Compound; Space group; System; Method; Remark; Result
wurtzite AlN; P63mc; B on Al's site next to a vacancy of Al, charge -1, spin 1, about C1 symmetry, nucleus: Al with 4 N at 1.87 to 1.95 Å, 1.95 Å from the atom with the most spin; DD-PBE0 on HSE06 geometries; the sign means little, as η is near 1; e²qQ/h of ²⁷Al 5.92 MHz
amorphous indium gallium zinc oxide with an atomic ratio of In:Ga:Zn = 2:1:2; -; "Ga atom (bonded to 5 O; 3.15 Å from the defect) at interstitial H (charge -1; as a hydroxyl; nearest metals Zn at 2.4 Å, In at 2.5 Å, Zn at 2.6 Å, Zn at 3.0 Å and In at 3.0 Å)"; r²SCAN; "not checked against measurements; a learned potential made the glass; it may ionize in a larger cell; metals trap two of the electrons, and in HSE06 such forms are almost never as stable as charge +1; includes a lasting rearrangement of the glass; without the cell's charged background, about 0.2 eV higher per unit of positive charge; with the core hole its sign may differ"; "Ga 1s BE shift (initial state only) vs. mean Ga BE of the defect-free film -0.09 eV; initial-state Ga 1s core-level shift (CLS) from the same atom's binding energy in the pristine structure 0.10 eV"
adlayer of chd on Al/Ru-terminated RuAl(110); -; 1.77 nm² cell, chd: 1,3-cyclohexadiene; optB88-vdW//rev-vdW-DF2; not checked against measurements; "mean adsorption energy per adsorbate at 0.6 per nm² (negative values mean binding) -2.00 eV; mean adsorption energy per adsorbate at 1.1 per nm² (negative values mean binding) -2.04 eV; mean adsorption energy per adsorbate at 1.7 per nm² (negative values mean binding) -2.04 eV; mean adsorption energy per adsorbate at 2.3 per nm² (negative values mean binding) -2.06 eV; mean adsorption energy per adsorbate at 3.4 per nm² (negative values mean binding) -1.39 eV; mean adsorption energy per adsorbate at 3.9 per nm² (negative values mean binding) -1.21 eV"
4H-silicon carbide; P6_3mc; V_C-Si_C complex, lowest-energy configuration for each charge state; DD-r2SCAN; not checked against measurements; "relaxation volume of the defect with charge +1, electron chemical potential at the VBM 13.3 Å3; V_rel (q = +1, EF = CBM) 13.8 Å3; slope of defect formation energy vs. (001) biaxial tensile strain, charge state +1, Fermi level at VBM -324 meV/%; strain sensitivity of the defect formation energy under [100] uniaxial tensile stress, signed minimum over orientations (q = +1, Fermi level at VBM) -205 meV/%; upper limit over orientations of the formation energy vs. tensile strain slope, uniaxial stress along [100], charge +1, Fermi energy at the valence band edge -16 meV/%"
amorphous ternary oxide containing indium and gallium in a mole ratio of 1 to 1; -; "O atom (bonded to 3 Ga; 3.87 Å from the defect) at interstitial H (charge -1; as H on metal; nearest metals In at 1.8 Å, In at 2.1 Å, Ga at 2.7 Å, In at 3.2 Å and Ga at 3.4 Å)"; r²SCAN; "not checked against measurements; a learned potential made the glass; usually not the lowest form at this charge; includes a lasting rearrangement of the glass; without the cell's charged background, about 0.2 eV higher per unit of positive charge; with the core hole its sign may differ"; "O 1s BE shift (initial state only) vs. mean O BE of the defect-free film -0.47 eV; initial-state O 1s core-level shift (CLS) from the same atom's binding energy in the pristine structure 0.02 eV"
gas-phase formation of RuH2F3 and AlH2F from RuHF4 and AlH3 via ligand exchange; -; -; collision theory for hard spheres 5 Å across; "not checked against measurements; no saddle was found, and the real rate may be far lower; needs a change of spin, so may be far slower"; "log10 of an upper bound on the rate constant in cm³ molecule⁻¹ s⁻¹ (100 °C, doublet path, high-pressure limit) -9.4; log10 of an upper bound on the rate constant in cm³ molecule⁻¹ s⁻¹ (200 °C, doublet path, high-pressure limit) -9.3; log10 of an upper bound on the rate constant in cm³ molecule⁻¹ s⁻¹ (300 °C, doublet path, high-pressure limit) -9.3; log10 of an upper bound on the rate constant in cm³ molecule⁻¹ s⁻¹ (400 °C, doublet path, high-pressure limit) -9.2"
carbon (C); Fd-3m; Pd_C defect, charge +1, spin 1/2, about C3v symmetry, nucleus: C with 4 C at 1.52 to 1.55 Å, 2.25 Å from the atom with the most spin, mean of 3 alike; r2SCAN on HSE06 geometries; -; spin density integrated over the atom's Voronoi cell 0.035 electrons
metal-ferroelectric-metal stack of (111)-oriented Pca2_1 Hf0.5Zr0.5O2 and Rh(111) electrodes at zero bias; -; 6 cation planes thick, ordered alloy, fcc Rh strained to fit the film, abrupt single-domain model, polarization counted from cubic fluorite, polarized from bottom to top, with one O vacancy just above cation plane 1 from the bottom (by its place in the cubic fluorite), on a site that is threefold in the bulk, one per 45 Å², neutral cell, planes counted from the interface that the polarization points away from; r2SCAN+rVV10; "not checked against measurements; the vacancy moved to another sort of site, and these values are for that one"; "cation–anion polar displacement along the film normal in cation plane 1 0.12 Å; cation–anion polar displacement along the film normal in cation plane 2 0.17 Å; cation–anion polar displacement along the film normal in cation plane 3 0.18 Å; cation–anion polar displacement along the film normal in cation plane 4 0.18 Å; cation–anion polar displacement along the film normal in cation plane 5 0.18 Å; cation–anion polar displacement along the film normal in cation plane 6 0.24 Å"
pristine amorphous Al2O3 surface; -; ligand transfer O* + SF4 → O-SF3* + F*, which hands F to a top Al atom (originally bonded to 3 O), 1.11 nm² supercell; r2SCAN+rVV10; one patch of a glass that a learned potential made; zero-point contribution to the reaction energy, referenced to the separated reactants and taken to the product 0.03 eV
an Al vacancy near the interface of Al2O3 on Al0.25Ga0.75N(0001); -; 4.1 Å into the Al0.25Ga0.75N from interface 2, the N face, (000-1), of Al0.25Ga0.75N against Al2O3, at a site bonded to 4 N; HSE; "one site in one model; this method missed its lab check"; "vertical charge transition level above the Al0.25Ga0.75N VBM (charge 0 → -1) 2.06 eV; relaxation energy after the vertical transition from charge 0 to -1 0.57 eV; vertical charge transition level above the Al0.25Ga0.75N VBM (charge -1 → 0) 0.92 eV; relaxation energy after the vertical transition from charge -1 to 0 0.57 eV; total mass-weighted displacement, 0/-1 1.5 amu^½ Å"
the reaction HfF* + H* → Hf* + HF* on Si-terminated HfSi(210) (axes b < c < a); -; -; optB88-vdW//rev-vdW-DF2; "the same calculation in rev-vdW-DF2 missed its lab check; a lower minimum lies just before the saddle"; ΔE‡ from the separately adsorbed reactants 2.64 eV
HfSiO4 in non-crystalline form; -; reaction Si-O + NH3 → Si-NH2 + H-O of one molecule with one Si-O bond, one 1.59 Å bond screened for low product energy, nearest neighbours 4 O for the attacked Si and 1 Si plus 1 Hf for the leaving O, whose bond angle is 103°; r2SCAN+rVV10; a learned potential made the glass; ZPE(pre-reaction complex) − ZPE(free molecule) − ZPE(empty glass) 0.16 eV
surface-hydroxylated m-HfO2(-111) (2.3 OH_t and 2.3 OH_br per nm²); -; "surface O atom (bonded to Hf, and to Co of the adsorbate; accepting an H bond from O; 0.1 Å below the adsorbate-free surface's top heavy atom) beside the adsorbed product of the step O-H* + CoCp2 → O-Co(C5H5)* + CpH, adsorbed at an areal density of 0.76/nm²"; r2SCAN on r2SCAN+rVV10 geometries; the product may have lower forms; Bader charge on O in the ground state -1.15 e
post-reactive complex in the gas-phase reaction of InF2I with HI to give InFI2 and HF; -; spin multiplicity 1; ωB97X-D3(BJ); -; "relative entropy at 298 K and 1 bar (vs. separated reactants) -139.3 J/(mol K); bond length d_F–H of the additional bond between the two reacting species 1.50 Å; Mayer bond order (MBO) of the additional F–H bond linking the reactants 0.17; overall charge on the first reactant's atoms by Hirshfeld (stockholder) partitioning -0.06 e"
α-cristobalite SiO2(101) at a hydroxyl coverage of 4.9 nm⁻² (one OH per silanol Si); -; "reaction Al-O-H* + AlMe3 → Al-O-AlMe2* + CH4 (next cycle's ligand exchange; following O-H* + AlMe3 → O-AlMe2* + CH4 and then O-AlMe2* + H2O → O-AlMe(OH)* + CH4 and then O-AlMe(OH)* + H2O → O-Al(OH)2* + CH4; the grafted Al is bonded to one O and one OH of the surface), cell area 1.63 nm²"; HSE06-D3(BJ)//r2SCAN+rVV10; "the reference surface relaxed to a lower form; the starting fragment isn't quite the equation's"; energy of the slab's lowest unoccupied state relative to the vacuum level after reaction and removal of any gas-phase product -1.15 eV
gaseous FeTi2(OiPr)9Cl; -; from the crystal with space group P-1, 2 formula units per primitive cell, an ordered model of a disordered crystal; r2SCAN on an unrelaxed geometry taken from a crystal; -; "relative energy of S = 1, referenced to S = 2 111 kJ/mol; relative energy of S = 0, referenced to S = 2 212 kJ/mol; relative energy of S = 3, referenced to S = 2 244 kJ/mol; relative energy of S = 4, referenced to S = 2 677 kJ/mol; relative energy of S = 5, referenced to S = 2 1169 kJ/mol"
gaseous Zn(NiPr2); -; name: (diisopropylamido)zinc; binary-encounter-Bethe (BEB) theory on G0W0 levels//ωB97X-D3(BJ); not checked against measurements; "electron-impact TICS at 50 eV 22.0 Å²; electron-impact TICS at 70 eV 23.3 Å²; electron-impact TICS at 100 eV 22.8 Å²; electron-impact TICS at 200 eV 18.5 Å²; electron-impact TICS at 500 eV 11.3 Å²; electron-impact TICS at 1000 eV 6.97 Å²"
amorphous indium gallium zinc oxide with an atomic ratio of In:Ga:Zn = 3:1:2; -; "Ga atom (bonded to 4 O; 3.27 Å from the defect) at two interstitial H from a split H2 (charge 0; as one H on metal and a hydroxyl; the metals nearest to either H are Zn at 1.6 Å, Zn at 1.9 Å, Ga at 2.3 Å, Zn at 2.5 Å and In at 2.7 Å)"; r²SCAN; "not checked against measurements; a learned potential made the glass; includes a lasting rearrangement of the glass; with the core hole its sign may differ"; "Ga 1s BE shift (initial state only) vs. mean Ga BE of the defect-free film 0.14 eV; initial-state Ga 1s core-level shift (CLS) from the same atom's binding energy in the pristine structure 0.12 eV"
zinc substituting for hafnium near the interface of amorphous HfO2 on amorphous In3GaZn2O8; -; layer: amorphous In3GaZn2O8, distance from interface 1: 0.1 Å, bonded atoms: 6 O; HSE; one site in one model; "total spin magnetisation in charge state 0 0.00 μB; shortest bond length of the Zn atom, to O, charge state 0 1.991 Å; IAO charge of the Zn atom, charge state 0 1.52 e"
rhenium (Re); P6_3/mmc; dissolved Nb; RPBE on r2SCAN geometries; the same calculation in r2SCAN missed its lab check on differences between solutes; equilibrium vacancy-mechanism diffusion activation energy Q, measured from its lowest-energy site 4.41 eV
amorphous In-Zn oxide (In:Zn = 1:2); -; In atom (bonded to 6 O at 2.14 to 2.30 Å), defect-free, quenched sample 3; LAK on r2SCAN geometries; "such values missed their lab check, which had only other elements; a learned potential made the glass"; nuclear quadrupole interaction constant C_Q(¹¹⁵In) 213 MHz
*Ni(CH2CHCH2)2 → *Ni(CH2CHCH2)(CH2CHCH) + *H on NiAl(100) (Al-terminated); -; -; harmonic transition-state theory on rev-vdW-DF2; this method missed its lab check on barriers; "decadic logarithm of the forward rate coefficient in s⁻¹ at 200 °C 6.8; decadic logarithm of the forward rate coefficient in s⁻¹ at 300 °C 7.9; decadic logarithm of the forward rate coefficient in s⁻¹ at 400 °C 8.8; log10 of the reverse rate constant in s⁻¹ at 300 °C, per site at unit coverages 0.3; log₁₀ of the surface reaction probability per collision from the gas phase at 300 °C 0.0"
Ga at the Si site near the Si3N4-on-Al0.25Ga0.75N polar-face interfaces; -; 5.0 Å into the amorphous Si3N4 from interface 2, the N face, (000-1), of Al0.25Ga0.75N against Si3N4, at a site bonded to 4 N, Fermi level at the VBM of Al0.25Ga0.75N, against α-Ga and Si; HSE; "one site in one model; a hybrid's energy for a metal is a doubtful reference; not checked against measurements"; "E_form(q = 0) 2.06 eV; E_form(q = -1) 4.39 eV"
wurtzite GaN; P63mc; Sc on Ga's site next to a vacancy of N, charge -1, spin 1, about Cs symmetry, nucleus: Ga with 3 N at 1.99 to 2.01 Å, 2.89 Å from the atom with the most spin, mean of 2 alike; PBEsol on HSE06 geometries; "the ground state is unsure; the isotropic part lacks core polarization"; "⁶⁹Ga isotropic hyperfine coupling 685 MHz; anisotropic part (A∥ − a_iso)/2 of the ⁶⁹Ga hyperfine interaction 21.0 MHz"